DFT results

Formula & Symmetry & Theory & Orbital-resolved DOS at E$_F$ for Ti 3d (eV⁻¹ per Ti atom) & Orbital-resolved DOS at E$_F$ for Nb 4d (eV⁻¹ per Nb atom) & Orbital-resolved DOS at E$_F$ for Al 3p (eV⁻¹ per Al atom) \\
\hline
Ti3NbAl3 & P63/m & r²SCAN & 0.65 & 0.51 & 0.12 \\